Experimentally, unstrained TiO2 (anatase, I41/amd) has a hole mass of 0.8 m_e (298 K). GFN1-xTB (tight binding) predicts that TiO2 (#227) (under biaxial strain of -2.25% in the (110) plane) (remark: doubtful) has a hole eff. mass (directional harmonic avg.) of 2.237 m₀. PW91 predicts that LaZnPO (P4/nmm) has a hole eff. mass (directional harmonic avg.) of 0.419 m₀. DFT (PBE) predicts that MgSrOS (#160) has a hole eff. mass (directional harmonic avg.) of 0.638 m₀. r2SCAN meta-GGA gives LaSiGeTaO8 (#119) (remark: doubtful) a hole eff. mass (directional harmonic avg.) of 1.044 m₀. vdW-DF2 predicts that InScYN3 (#156) (remark: doubtful) has a hole eff. mass (directional harmonic avg.) of 0.466 m₀. vdW-DF2 predicts that double perovskite RuLa2LiO6 (-2.25% biaxial strain parallel to (010), zero out-of-plane strain) (remark: doubtful: the gap is so narrow that the bands may be inverted) has a hole eff. mass (directional harmonic avg.) of 2.286 m₀. DFT-LDA predicts that ordered Si0.5Ge0.5 (#166) (+1.5% [0001] uniaxial strain) (remark: doubtful: the gap is so narrow that the bands may be inverted) has a hole eff. mass (directional harmonic avg.) of 0.153 m₀. DFT (PBE) predicts that Hf3S4Se2 (Cm) (+1% biaxial strain in the (010) plane) has a hole eff. mass (directional harmonic avg.) of 0.301 m₀.